Simulation summary

amorphous In-Ga-Zn oxide (In:Ga:Zn = 3:1:2), O atom (bonded to 4 In; 2.96 Å from the defect) at an O vacancy holding one H (charge -1; as H on metal; the missing O was bonded to 3 In and 1 Zn; nearest metals In at 1.7 Å, In at 2.1 Å, In at 2.5 Å, In at 2.7 Å and Zn at 3.7 Å) by r²SCAN (remark: such values missed their lab check; a learned potential made the glass; it may ionize in a larger cell; metals trap two of the electrons, and in HSE06 such forms are almost never as stable as charge +1) → quadrupole coupling C_Q of ¹⁷O 2.66 MHz, field-gradient asymmetry η 0.49
low-density a-InGaZnO₄ (ρ = 5.24 g/cm³), O atom (bonded to 1 In and 3 Zn at 1.94 to 2.14 Å), melt-quench model no. 6, without defects by r²SCAN (remark: such values missed their lab check; a learned potential made the glass) → quadrupole coupling C_Q of ¹⁷O 2.71 MHz, field-gradient asymmetry η 0.43
non-crystalline In–Ga–Zn oxide with [In]:[Ga]:[Zn] = 4:1:1, O atom (bonded to 3 In and 1 Ga; to 2 In and 1 Ga without the defect; 3.38 Å from the defect) at an O vacancy (charge 0; the missing O was bonded to 2 In and 1 Ga; nearest metals In at 1.6 Å, In at 1.8 Å, Ga at 2.8 Å, In at 3.2 Å and In at 3.9 Å) by HSE06 on r2SCAN geometries (remark: such values missed their lab check; a learned potential made the glass; includes a lasting rearrangement of the glass) → quadrupole coupling C_Q of ¹⁷O -3.80 MHz
amorphous In-Zn oxide (In:Zn = 1:3), O atom (bonded to 4 Zn at 1.90 to 2.05 Å), defect-free, quenched sample 1 by r2SCAN with semicore states (remark: such values missed their lab check; a learned potential made the glass) → quadrupole coupling C_Q of ¹⁷O -1.00 MHz
amorphous indium-gallium oxide (2:1 In:Ga), O atom (bonded to 2 In and 2 Ga; 3.32 Å from the defect) at an O vacancy holding two H (charge 0; as two H on metals; the missing O was bonded to 3 In and 1 Ga; nearest metals Ga at 1.9 Å, In at 2.2 Å, In at 2.3 Å, In at 2.5 Å and In at 3.4 Å) by r²SCAN (remark: such values missed their lab check; a learned potential made the glass) → quadrupole coupling C_Q of ¹⁷O 3.62 MHz, field-gradient asymmetry η 0.77
non-crystalline In–Ga–Zn oxide with [In]:[Ga]:[Zn] = 4:2:3, O atom (bonded to 3 In and 1 Zn at 2.06 to 2.20 Å), melt-quench model no. 1, without defects by HSE06 on r2SCAN geometries (remark: such values missed their lab check; a learned potential made the glass) → quadrupole coupling C_Q of ¹⁷O 2.05 MHz
amorphous indium-gallium oxide (3:1 In:Ga), O atom (bonded to 3 In; to 3 In and 1 Ga without the defect; 2.68 Å from the defect) at an O vacancy (charge +2; the missing O was bonded to 4 In; nearest metals In at 2.4 Å, In at 2.5 Å, In at 2.6 Å, In at 3.1 Å and In at 3.2 Å) by r²SCAN (remark: such values missed their lab check; a learned potential made the glass; includes a lasting rearrangement of the glass) → quadrupole coupling C_Q of ¹⁷O 3.34 MHz, field-gradient asymmetry η 0.68
amorphous In-Ga-Zn oxide (In:Ga:Zn = 1:1:4), O atom (bonded to 1 In and 3 Zn at 1.96 to 2.11 Å) (the higher in coupling of 2 such), defect-free, quenched sample 4 by HSE06 on r2SCAN geometries (remark: such values missed their lab check; a learned potential made the glass) → quadrupole coupling C_Q of ¹⁷O 2.10 MHz
Ga₂O₃ (amorphous), O atom (bonded to 3 Ga at 1.83 to 1.91 Å) (the higher in coupling of 2 such), melt-quench model no. 2, without defects by r2SCAN with semicore states (remark: such values missed their lab check; a learned potential made the glass) → quadrupole coupling C_Q of ¹⁷O 6.22 MHz
amorphous gallium-zinc oxide (5:1 Ga:Zn), O atom (bonded to 3 Ga; 2.55 Å from the defect) at an O vacancy holding one H (charge -1; as H on metal; the missing O was bonded to 3 Ga; nearest metals Ga at 1.6 Å, Ga at 1.8 Å, Ga at 2.1 Å, Ga at 3.4 Å and Ga at 3.4 Å) by HSE06 on r2SCAN geometries (remark: such values missed their lab check; a learned potential made the glass; metals trap two of the electrons, and in HSE06 such forms are almost never as stable as charge +1) → quadrupole coupling C_Q of ¹⁷O 6.43 MHz
amorphous In-Ga oxide (In:Ga = 1:2), O atom (bonded to 1 In and 2 Ga; to 2 In and 2 Ga without the defect; 3.77 Å from the defect) at an O vacancy holding two H (charge +2; as one H on metal and a hydroxyl; the missing O was bonded to 1 In and 2 Ga; nearest metals Ga at 1.8 Å, In at 2.1 Å, Ga at 2.2 Å, In at 3.3 Å and Ga at 3.6 Å) by HSE06 on r2SCAN geometries (remark: such values missed their lab check; a learned potential made the glass; the structure isn't a minimum in HSE06) → quadrupole coupling C_Q of ¹⁷O 4.48 MHz
In₂O₃ (amorphous), O atom (bonded to 4 In; 3.01 Å from the defect) at an O vacancy holding two H (charge +2; as one H on metal and a hydroxyl; the missing O was bonded to 4 In; nearest metals In at 2.1 Å, In at 2.5 Å, In at 2.8 Å, In at 2.9 Å and In at 3.5 Å) by r²SCAN (remark: such values missed their lab check; a learned potential made the glass) → quadrupole coupling C_Q of ¹⁷O 0.98 MHz, field-gradient asymmetry η 0.46
amorphous indium-gallium oxide (1:5 In:Ga), O atom (bonded to 3 Ga; 2.75 Å from the defect) at an O vacancy holding one H (charge +1; as H on metal; the missing O was bonded to 3 Ga; nearest metals Ga at 1.8 Å, Ga at 2.2 Å, Ga at 2.3 Å, Ga at 2.8 Å and Ga at 3.4 Å) by HSE06 on r2SCAN geometries (remark: such values missed their lab check; a learned potential made the glass) → quadrupole coupling C_Q of ¹⁷O 6.11 MHz
amorphous In-Ga-Zn oxide (In:Ga:Zn = 2:2:1), O atom (bonded to 2 In and 1 Ga; 2.80 Å from the defect) at interstitial H (charge -1; as H on metal; nearest metals In at 1.8 Å, Ga at 2.7 Å, In at 2.9 Å, Ga at 3.3 Å and Ga at 3.7 Å) by LAK on r2SCAN geometries (remark: such values missed their lab check; a learned potential made the glass; usually not the lowest form at this charge; includes a lasting rearrangement of the glass) → quadrupole coupling C_Q of ¹⁷O 4.07 MHz
non-crystalline In–Ga–Zn oxide with [In]:[Ga]:[Zn] = 1:1:2, O atom (neighbours Ga at 1.83 Å (which has 4 O), Zn at 2.16 Å (5 O), Zn at 2.18 Å (5 O), In at 2.19 Å (5 O); 3.35 Å from the defect) at an O vacancy (charge +2; the missing O was bonded to 2 In and 2 Zn; nearest metals Zn at 1.7 Å, In at 2.6 Å, Ga at 3.0 Å, Zn at 3.1 Å and Zn at 3.2 Å) by LAK on r2SCAN geometries (remark: such values missed their lab check; a learned potential made the glass; includes a lasting rearrangement of the glass) → quadrupole coupling C_Q of ¹⁷O 3.21 MHz, field-gradient asymmetry η 0.66
non-crystalline In–Ga–Zn oxide with [In]:[Ga]:[Zn] = 1:3:2, O atom (bonded to 2 Ga and 1 Zn; 3.40 Å from the defect) at an O vacancy (charge 0; the missing O was bonded to 3 Ga; nearest metals Ga at 1.4 Å, Ga at 1.7 Å, Ga at 2.1 Å, Ga at 3.5 Å and Ga at 3.5 Å) by LAK on r2SCAN geometries (remark: such values missed their lab check; a learned potential made the glass) → quadrupole coupling C_Q of ¹⁷O 5.08 MHz
non-crystalline In–Ga–Zn oxide with [In]:[Ga]:[Zn] = 1:2:1, O atom (bonded to 1 In and 2 Zn at 1.87 to 2.06 Å), melt-quench model no. 4, without defects by r2SCAN with semicore states (remark: such values missed their lab check; a learned potential made the glass) → quadrupole coupling C_Q of ¹⁷O 4.28 MHz
non-crystalline In–Ga–Zn oxide with [In]:[Ga]:[Zn] = 2:1:1, O atom (bonded to 3 In; 3.31 Å from the defect) at an O vacancy holding two H (charge +2; as one H on metal and a hydroxyl; the missing O was bonded to 2 In and 2 Zn; nearest metals Zn at 1.9 Å, In at 2.2 Å, In at 2.2 Å, Zn at 2.6 Å and Zn at 3.5 Å) by LAK on r2SCAN geometries (remark: such values missed their lab check; a learned potential made the glass) → quadrupole coupling C_Q of ¹⁷O 3.80 MHz
amorphous In-Zn oxide (In:Zn = 1:1), O atom (bonded to 2 In and 2 Zn; to 1 In and 3 Zn without the defect; 3.62 Å from the defect) at interstitial H (charge +1; as a hydroxyl; nearest metals In at 2.3 Å, Zn at 2.5 Å, In at 2.6 Å, In at 2.6 Å and In at 2.9 Å) by HSE06 on r2SCAN geometries (remark: such values missed their lab check; a learned potential made the glass) → quadrupole coupling C_Q of ¹⁷O 3.17 MHz
non-crystalline In–Ga–Zn oxide with [In]:[Ga]:[Zn] = 5:1:6, O atom (bonded to 4 In at 2.11 to 2.32 Å), melt-quench model no. 1, without defects by HSE06 on r2SCAN geometries (remark: such values missed their lab check; a learned potential made the glass) → quadrupole coupling C_Q of ¹⁷O -2.64 MHz
non-crystalline In–Ga–Zn oxide with [In]:[Ga]:[Zn] = 3:1:1, O atom (bonded to 2 In, 1 Ga and 1 Zn at 1.92 to 2.21 Å), melt-quench model no. 2, without defects by r2SCAN with semicore states (remark: such values missed their lab check; a learned potential made the glass) → quadrupole coupling C_Q of ¹⁷O -2.30 MHz
non-crystalline In–Ga–Zn oxide with [In]:[Ga]:[Zn] = 1:3:6, O atom (bonded to 1 In and 3 Zn; 3.28 Å from the defect) at an O vacancy holding one H (charge +1; as H on metal; the missing O was bonded to 2 Ga and 1 Zn; nearest metals Ga at 1.8 Å, Zn at 2.3 Å, Ga at 2.3 Å, Zn at 3.1 Å and Ga at 3.1 Å) by HSE06 on r2SCAN geometries (remark: such values missed their lab check; a learned potential made the glass) → quadrupole coupling C_Q of ¹⁷O 1.97 MHz
non-crystalline In–Ga–Zn oxide with [In]:[Ga]:[Zn] = 2:1:3, O atom (bonded to 1 In and 3 Zn; 3.94 Å from the defect) at interstitial H (charge -1; as a hydroxyl; nearest metals Zn at 2.3 Å, Zn at 2.4 Å, Zn at 2.5 Å, In at 2.5 Å and Zn at 2.7 Å) by r²SCAN (remark: such values missed their lab check; a learned potential made the glass; it may ionize in a larger cell; metals trap two of the electrons, and in HSE06 such forms are almost never as stable as charge +1; includes a lasting rearrangement of the glass) → quadrupole coupling C_Q of ¹⁷O 2.53 MHz, field-gradient asymmetry η 0.48
amorphous gallium-zinc oxide (1:1 Ga:Zn), O atom (neighbours Ga at 1.87 Å (which has 4 O), Ga at 1.89 Å (4 O), Zn at 1.90 Å (4 O); 2.84 Å from the defect) at an O vacancy holding one H (charge +1; as H on metal; the missing O was bonded to 3 Ga; nearest metals Ga at 1.7 Å, Ga at 2.0 Å, Ga at 2.7 Å, Zn at 3.2 Å and Zn at 3.2 Å) by HSE06 on r2SCAN geometries (remark: such values missed their lab check; a learned potential made the glass) → quadrupole coupling C_Q of ¹⁷O 5.92 MHz, field-gradient asymmetry η 0.24